Relaxed structures from a DFT study of Au on Ga's site at the Ga core of the Lomer edge dislocation in GaAs (F-43m)

They can include metastable forms and reference structures, such as a clean host or a free molecule. Learned potentials proposed many of the starting structures, and made any amorphous part.

The defect in the dipole's cell (As280AuGa279, charge -2), relaxed in r2SCAN:
560
Lattice="19.9079 -20.1493 -2.0116 19.9108 20.1493 1.9971 0 0 16.0337" pbc="T T T"
Ga 19.947 -18.001 -0.007
As 22.039 -16.564 -0.008
As 18.078 -16.501 -0.006
Ga 24.429 -12.284 -0.008
Ga 20.442 -12.241 -0.006
Ga 16.546 -12.138 -0.005
Ga 12.632 -11.977 -0.003
As 26.503 -10.881 -0.009
As 22.456 -10.808 -0.007
As 10.617 -10.671 -0.003
As 14.638 -10.675 -0.004
As 18.532 -10.75 -0.006
Ga 8.642 -6.666 -0.002
Ga 12.618 -6.653 -0.003
Ga 16.508 -6.543 -0.004
Ga 20.361 -6.465 -0.007
Ga 24.38 -6.462 -0.008
Ga 28.475 -6.385 -0.009
Ga 32.571 -6.387 -0.011
As 10.625 -5.354 -0.003
As 6.731 -5.22 -0.003
As 14.517 -5.198 -0.002
As 18.364 -5.019 -0.006
As 22.321 -5.026 -0.008
As 26.363 -4.976 -0.008
As 34.687 -4.977 -0.013
As 30.525 -4.867 -0.01
Ga 9.388 -1.253 -0.002
Ga 11.832 -1.218 -0.002
Ga 5.561 -0.815 0
Ga 19.667 -0.758 -0.007
Ga 1.542 -0.739 0.001
Au 15.411 -0.702 -0.012
Ga 23.723 -0.698 -0.007
Ga 37.321 -0.696 -0.014
Ga 27.802 -0.624 -0.009
Ga 33.247 -0.623 -0.011
As 19.554 -19.403 1.997
Ga 18.297 -15.087 1.998
Ga 22.255 -15.14 1.997
As 20.331 -13.664 1.998
As 24.341 -13.737 1.996
As 16.475 -13.517 1.999
Ga 18.531 -9.353 1.999
Ga 22.457 -9.361 1.996
Ga 26.497 -9.393 1.996
Ga 30.522 -9.404 1.995
Ga 10.623 -9.324 2
Ga 14.632 -9.325 1.999
As 8.61 -8.012 2
As 12.63 -8.007 1.998
As 16.581 -7.925 1.997
As 20.475 -7.898 1.995
As 24.466 -7.924 1.996
As 28.507 -7.882 1.995
Ga 10.642 -4.018 2.001
Ga 6.85 -3.862 2.005
Ga 14.442 -3.814 1.997
Ga 18.141 -3.629 2.031
Ga 22.129 -3.592 1.997
Ga 26.226 -3.516 1.996
Ga 34.823 -3.518 1.992
Ga 30.524 -3.366 1.994
As 8.8 -2.518 2.01
As 12.461 -2.497 1.995
As 5.126 -2.211 2.004
As 16.169 -2.179 1.968
As 20.047 -2.163 1.998
As 24.062 -2.119 1.997
As 36.991 -2.117 1.99
As 28.223 -2.018 1.994
As 32.83 -2.017 1.993
Ga 8.176 1.922 2.008
Ga 12.962 1.951 2.014
Ga 4.05 2.102 2.005
Ga 17.153 2.062 1.988
Ga 21.183 2.138 1.993
Ga 25.113 2.209 1.995
Ga 35.934 2.212 1.992
Ga 28.789 2.675 1.995
Ga 32.259 2.675 1.993
As 10.563 3.149 2.022
As 6.23 3.471 2.004
As 14.971 3.452 2
As 19.08 3.562 1.995
As 23.054 3.641 1.996
As 26.766 3.929 1.996
As 34.281 3.931 1.993
As 30.524 4.273 1.994
Ga 8.59 7.727 2.004
Ga 12.627 7.71 2.001
Ga 16.707 7.855 1.997
Ga 20.695 7.9 1.996
Ga 24.596 8.008 1.996
Ga 28.513 8.172 1.995
As 10.613 9.241 2.002
As 14.628 9.255 2
As 18.682 9.337 1.998
As 22.607 9.394 1.996
As 26.504 9.472 1.996
Ga 24.648 13.589 1.996
Ga 16.757 13.681 1.999
Ga 20.773 13.676 1.998
As 18.821 15.123 1.999
As 22.788 15.114 1.997
Ga 19.949 -18.001 4.001
As 22.044 -16.565 4
As 18.08 -16.501 4.002
Ga 24.43 -12.284 4
Ga 20.443 -12.242 4.002
Ga 16.545 -12.139 4.003
Ga 12.632 -11.978 4.004
As 26.503 -10.88 4.002
As 18.532 -10.752 4.002
As 22.457 -10.809 4
As 10.617 -10.67 4.003
As 14.638 -10.676 4.002
Ga 8.641 -6.669 4.004
Ga 12.611 -6.666 4.004
Ga 16.501 -6.558 4.006
Ga 20.379 -6.486 4.009
Ga 24.383 -6.463 4
Ga 28.476 -6.385 3.999
Ga 32.573 -6.387 3.997
As 10.624 -5.358 4.003
As 6.729 -5.224 4.008
As 14.511 -5.212 3.995
As 18.376 -5.057 4.016
As 22.323 -5.028 4.001
As 26.364 -4.976 4
As 34.688 -4.977 3.996
As 30.525 -4.867 3.998
Ga 9.411 -1.23 4.007
Ga 11.847 -1.228 4
Ga 15.703 -0.881 3.984
Ga 5.559 -0.818 4.009
Ga 1.542 -0.739 4.009
Ga 19.688 -0.746 3.994
Ga 23.728 -0.698 4
Ga 37.321 -0.696 3.995
Ga 27.804 -0.624 3.998
Ga 33.246 -0.624 3.997
As 7.752 0.531 4.008
As 13.498 0.532 3.983
As 3.679 0.696 4.01
As 17.547 0.684 4.006
As 21.585 0.742 4.001
As 25.615 0.828 4
As 35.437 0.83 3.996
As 29.28 1.338 4
As 31.769 1.337 3.997
Ga 10.586 4.655 4.019
Ga 6.396 4.913 4.01
Ga 14.828 4.899 3.996
Ga 18.878 4.996 3.996
Ga 22.84 5.056 3.999
Ga 26.678 5.303 3.999
Ga 34.372 5.304 3.997
Ga 30.526 5.573 3.998
As 8.564 6.232 4.014
As 12.644 6.209 4.006
As 16.792 6.405 4.003
As 20.803 6.477 3.999
As 24.662 6.629 4
As 28.516 6.836 3.999
As 32.535 6.836 3.997
Ga 14.638 10.746 4.004
Ga 18.682 10.783 4.002
Ga 22.611 10.79 4
Ga 26.519 10.819 3.999
As 16.673 12.219 4.003
As 24.565 12.217 4
As 12.633 12.265 4.005
As 20.669 12.25 4.002
Ga 22.986 16.529 4.001
Ga 19.011 16.556 4.003
As 21.095 18.004 4.002
As 19.555 -19.403 6.006
Ga 18.298 -15.088 6.006
Ga 22.257 -15.141 6.004
As 20.333 -13.666 6.006
As 24.345 -13.74 6.003
As 16.476 -13.518 6.007
Ga 18.532 -9.359 6.007
Ga 22.463 -9.369 6.008
Ga 26.496 -9.391 6.004
Ga 10.619 -9.329 6.009
Ga 14.628 -9.333 6.009
As 8.609 -8.013 6.009
As 12.626 -8.014 6.008
As 16.578 -7.934 6.008
As 20.48 -7.91 6.01
As 24.466 -7.925 6.005
As 28.508 -7.882 6.003
Ga 10.625 -4.025 6.008
Ga 6.852 -3.859 6.01
Ga 14.399 -3.865 6.008
Ga 18.168 -3.635 6.01
Ga 22.13 -3.595 6.004
Ga 26.225 -3.517 6.004
Ga 34.823 -3.518 6
Ga 30.524 -3.368 6.002
As 8.798 -2.508 6.009
As 12.45 -2.511 6.005
As 5.125 -2.212 6.013
As 16.125 -2.222 6.021
As 20.05 -2.149 6.004
As 24.06 -2.118 6.006
As 36.99 -2.117 5.999
As 28.221 -2.018 6.003
As 32.829 -2.018 6.002
Ga 8.191 1.915 6.012
Ga 13.064 1.889 5.994
Ga 4.056 2.101 6.013
Ga 17.18 2.09 6.002
Ga 21.191 2.143 6.004
Ga 25.117 2.21 6.004
Ga 35.935 2.212 6
Ga 28.79 2.676 6.004
Ga 32.259 2.675 6.001
As 10.611 3.108 6.008
As 6.241 3.467 6.012
As 14.993 3.464 6.006
As 19.096 3.581 6.006
As 23.06 3.645 6.005
As 26.768 3.931 6.004
As 34.282 3.93 6.001
As 30.525 4.273 6.002
Ga 8.59 7.728 6.016
Ga 12.63 7.712 6.009
Ga 16.708 7.858 6.007
Ga 20.696 7.901 6.004
Ga 24.596 8.008 6.004
Ga 28.513 8.172 6.002
As 10.614 9.241 6.011
As 14.63 9.257 6.009
As 18.683 9.338 6.006
As 22.608 9.395 6.004
As 26.504 9.472 6.003
Ga 24.646 13.586 6.006
Ga 16.758 13.681 6.008
Ga 20.773 13.676 6.006
As 18.821 15.123 6.007
As 22.788 15.114 6.005
Ga 19.949 -18.001 8.01
As 22.044 -16.565 8.009
As 18.08 -16.501 8.011
Ga 24.433 -12.288 8.007
Ga 20.444 -12.245 8.01
Ga 16.545 -12.142 8.012
Ga 12.63 -11.98 8.014
As 26.504 -10.882 8.004
As 18.532 -10.755 8.011
As 22.46 -10.816 8.009
As 10.616 -10.671 8.014
As 14.636 -10.68 8.013
Ga 8.639 -6.67 8.015
Ga 12.602 -6.674 8.014
Ga 16.501 -6.565 8.012
Ga 20.377 -6.482 8.01
Ga 24.382 -6.464 8.009
Ga 28.476 -6.385 8.007
Ga 32.573 -6.387 8.006
As 10.62 -5.357 8.014
As 6.73 -5.222 8.014
As 14.506 -5.226 8.014
As 18.367 -5.049 8.01
As 22.322 -5.026 8.009
As 26.363 -4.976 8.009
As 34.688 -4.977 8.004
As 30.525 -4.867 8.007
Ga 9.41 -1.235 8.015
Ga 11.846 -1.242 8.014
Ga 5.561 -0.818 8.017
Ga 15.687 -0.835 8.011
Ga 1.542 -0.739 8.018
Ga 19.691 -0.746 8.01
Ga 23.729 -0.698 8.01
Ga 37.321 -0.696 8.003
Ga 27.804 -0.624 8.008
Ga 33.246 -0.624 8.006
As 7.756 0.532 8.016
As 13.491 0.527 8.012
As 3.681 0.696 8.018
As 17.555 0.694 8.01
As 21.586 0.744 8.01
As 25.615 0.828 8.009
As 35.437 0.83 8.005
As 29.28 1.338 8.009
As 31.77 1.338 8.005
Ga 10.61 4.627 8.014
Ga 6.403 4.911 8.015
Ga 14.829 4.902 8.012
Ga 18.883 5.003 8.011
Ga 22.843 5.059 8.01
Ga 26.679 5.305 8.008
Ga 34.372 5.304 8.005
Ga 30.526 5.573 8.006
As 8.579 6.216 8.015
As 12.648 6.208 8.013
As 16.794 6.407 8.012
As 20.807 6.482 8.01
As 24.664 6.631 8.009
As 28.517 6.837 8.007
As 32.535 6.836 8.005
Ga 10.616 10.746 8.014
Ga 14.639 10.747 8.013
Ga 18.683 10.783 8.011
Ga 22.61 10.788 8.01
Ga 26.518 10.818 8.008
As 16.674 12.22 8.012
As 24.564 12.216 8.009
As 12.633 12.266 8.013
As 20.67 12.25 8.01
Ga 22.985 16.528 8.01
Ga 19.011 16.556 8.012
As 21.095 18.003 8.011
As 19.554 -19.403 10.014
Ga 18.297 -15.088 10.016
Ga 22.255 -15.141 10.013
As 20.331 -13.666 10.015
As 24.341 -13.738 10.013
As 16.475 -13.518 10.017
Ga 18.532 -9.359 10.015
Ga 22.463 -9.37 10.011
Ga 26.499 -9.395 10.01
Ga 10.619 -9.328 10.02
Ga 14.628 -9.333 10.016
As 8.61 -8.012 10.02
As 12.627 -8.013 10.021
As 16.579 -7.935 10.017
As 20.481 -7.911 10.009
As 24.468 -7.927 10.012
As 28.508 -7.883 10.011
Ga 10.626 -4.024 10.021
Ga 6.852 -3.858 10.018
Ga 14.399 -3.865 10.021
Ga 18.168 -3.636 10.011
Ga 22.131 -3.595 10.015
Ga 26.225 -3.517 10.013
Ga 34.823 -3.518 10.009
Ga 30.524 -3.368 10.011
As 8.799 -2.508 10.02
As 12.451 -2.511 10.023
As 5.125 -2.211 10.021
As 16.125 -2.222 10.001
As 20.05 -2.149 10.016
As 24.06 -2.118 10.015
As 36.99 -2.117 10.007
As 28.221 -2.017 10.012
As 32.829 -2.018 10.01
Ga 8.191 1.915 10.021
Ga 13.064 1.89 10.031
Ga 4.056 2.101 10.022
Ga 17.181 2.091 10.017
Ga 21.191 2.143 10.016
Ga 25.117 2.211 10.014
Ga 35.935 2.212 10.009
Ga 28.791 2.676 10.013
Ga 32.26 2.675 10.01
As 10.611 3.108 10.02
As 6.241 3.467 10.02
As 14.994 3.464 10.017
As 19.097 3.581 10.016
As 23.06 3.646 10.014
As 26.768 3.932 10.013
As 34.282 3.931 10.009
As 30.526 4.274 10.011
Ga 8.591 7.727 10.013
Ga 12.63 7.712 10.018
Ga 16.708 7.858 10.017
Ga 20.696 7.9 10.016
Ga 24.596 8.008 10.014
Ga 28.513 8.171 10.012
As 10.615 9.24 10.017
As 14.63 9.258 10.017
As 18.684 9.338 10.015
As 22.608 9.395 10.015
As 26.504 9.472 10.013
Ga 24.647 13.588 10.013
Ga 16.758 13.681 10.017
Ga 20.772 13.675 10.015
As 18.821 15.123 10.016
As 22.787 15.113 10.014
Ga 19.947 -18.001 12.018
As 22.04 -16.564 12.017
As 18.078 -16.501 12.02
Ga 24.429 -12.284 12.017
Ga 20.443 -12.242 12.019
Ga 16.545 -12.139 12.021
Ga 12.632 -11.978 12.023
As 26.503 -10.882 12.015
As 18.531 -10.752 12.021
As 22.456 -10.809 12.019
As 10.617 -10.671 12.025
As 14.638 -10.676 12.023
Ga 8.642 -6.668 12.025
Ga 12.612 -6.665 12.024
Ga 16.502 -6.558 12.018
Ga 20.381 -6.487 12.01
Ga 24.384 -6.464 12.016
Ga 28.476 -6.385 12.015
Ga 32.572 -6.388 12.014
As 10.625 -5.357 12.026
As 6.73 -5.223 12.021
As 14.513 -5.211 12.034
As 18.378 -5.058 12.004
As 22.325 -5.029 12.017
As 26.364 -4.976 12.017
As 34.687 -4.977 12.013
As 30.525 -4.867 12.015
Ga 9.412 -1.229 12.023
Ga 11.848 -1.228 12.029
Ga 15.703 -0.879 12.036
Ga 5.559 -0.817 12.025
Ga 1.542 -0.739 12.026
Ga 19.688 -0.746 12.026
Ga 23.728 -0.698 12.02
Ga 37.321 -0.696 12.012
Ga 27.804 -0.624 12.016
Ga 33.246 -0.624 12.015
As 7.752 0.532 12.024
As 13.498 0.532 12.041
As 3.679 0.696 12.026
As 17.547 0.685 12.013
As 21.585 0.742 12.02
As 25.615 0.828 12.018
As 35.437 0.83 12.013
As 29.28 1.338 12.017
As 31.769 1.338 12.014
Ga 10.586 4.655 12.01
Ga 6.397 4.912 12.023
Ga 14.828 4.899 12.027
Ga 18.878 4.996 12.025
Ga 22.84 5.056 12.02
Ga 26.678 5.304 12.018
Ga 34.372 5.304 12.014
Ga 30.525 5.573 12.016
As 8.565 6.231 12.015
As 12.644 6.209 12.02
As 16.792 6.406 12.021
As 20.803 6.477 12.021
As 24.662 6.63 12.019
As 28.516 6.836 12.017
As 32.534 6.836 12.016
Ga 10.615 10.745 12.022
Ga 14.639 10.745 12.023
Ga 18.682 10.783 12.02
Ga 22.61 10.789 12.019
Ga 26.519 10.819 12.018
As 16.673 12.219 12.021
As 24.564 12.217 12.017
As 12.633 12.264 12.022
As 20.669 12.25 12.02
Ga 22.985 16.528 12.018
Ga 19.011 16.556 12.02
As 21.095 18.004 12.019
As 19.554 -19.403 14.023
Ga 18.296 -15.087 14.024
Ga 22.253 -15.14 14.022
As 20.331 -13.664 14.024
As 24.34 -13.737 14.021
As 16.475 -13.517 14.025
Ga 18.531 -9.353 14.024
Ga 22.457 -9.361 14.023
Ga 26.497 -9.393 14.02
Ga 30.522 -9.404 14.019
Ga 10.623 -9.324 14.029
Ga 14.632 -9.325 14.027
As 8.61 -8.012 14.028
As 12.63 -8.007 14.03
As 16.581 -7.925 14.027
As 20.476 -7.898 14.025
As 24.466 -7.925 14.021
As 28.507 -7.882 14.02
Ga 10.643 -4.017 14.028
Ga 6.851 -3.86 14.024
Ga 14.443 -3.814 14.034
Ga 18.144 -3.631 13.989
Ga 22.13 -3.592 14.021
Ga 26.226 -3.516 14.021
Ga 34.823 -3.518 14.017
Ga 30.524 -3.366 14.019
As 8.801 -2.517 14.019
As 12.462 -2.496 14.035
As 5.127 -2.21 14.03
As 20.049 -2.163 14.022
As 24.063 -2.119 14.023
As 36.991 -2.117 14.016
As 28.223 -2.017 14.02
As 32.83 -2.017 14.019
Ga 8.177 1.922 14.025
Ga 12.964 1.949 14.012
Ga 4.051 2.102 14.03
Ga 17.155 2.064 14.031
Ga 21.183 2.139 14.027
Ga 25.113 2.21 14.023
Ga 35.934 2.212 14.017
Ga 28.789 2.675 14.023
Ga 32.259 2.675 14.018
As 10.564 3.148 14.007
As 6.231 3.471 14.028
As 14.971 3.452 14.023
As 19.082 3.564 14.026
As 23.054 3.642 14.024
As 26.766 3.93 14.022
As 34.282 3.931 14.018
As 30.524 4.273 14.02
Ga 8.591 7.726 14.025
Ga 12.627 7.71 14.026
Ga 16.707 7.855 14.027
Ga 20.695 7.899 14.024
Ga 24.596 8.008 14.022
Ga 28.513 8.171 14.022
As 10.614 9.241 14.026
As 14.628 9.255 14.026
As 18.682 9.337 14.024
As 22.607 9.394 14.023
As 26.504 9.472 14.022
Ga 24.647 13.587 14.02
Ga 16.758 13.681 14.025
Ga 20.773 13.676 14.024
As 18.821 15.123 14.024
As 22.788 15.114 14.023
As 16.172 -2.18 14.05
As 7.755 0.536 16.033
As 3.678 0.696 16.035
As 13.333 0.663 16.03
As 17.537 0.662 16.026
As 21.571 0.732 16.027
As 25.611 0.826 16.026
As 35.437 0.83 16.022
As 29.28 1.336 16.026
As 31.771 1.338 16.022
Ga 10.587 4.647 16.031
Ga 6.394 4.913 16.033
Ga 14.822 4.891 16.028
Ga 18.877 4.991 16.028
Ga 22.84 5.057 16.026
Ga 26.677 5.303 16.026
Ga 34.372 5.304 16.022
Ga 30.525 5.574 16.024
As 8.565 6.228 16.032
As 12.642 6.207 16.03
As 16.789 6.399 16.029
As 20.8 6.475 16.027
As 24.661 6.629 16.026
As 28.515 6.835 16.025
As 32.534 6.836 16.024
Ga 14.638 10.745 16.03
Ga 18.682 10.783 16.028
Ga 22.611 10.79 16.027
Ga 26.519 10.819 16.026
As 16.673 12.219 16.029
As 24.565 12.218 16.025
As 12.632 12.264 16.03
As 20.669 12.25 16.027
Ga 22.986 16.529 16.027
Ga 19.011 16.556 16.028
As 21.095 18.004 16.027
